Simulation summary

Task: estimate the RPBE result for Y at the Σ13 (510) symmetric tilt grain boundary about [001] in bcc Mo (solute concentration at the boundary of 1 atom/0.76 nm²) (remark: the same calculation in r2SCAN missed its lab check).
Answer: segregation energy at the preferred site with respect to the substitutional position in bulk Mo (negative = exothermic) -2.13 eV